DFT results

β-uranium disilicide in P6/mmm by r²SCAN → net spin moment 0.00 μB per atom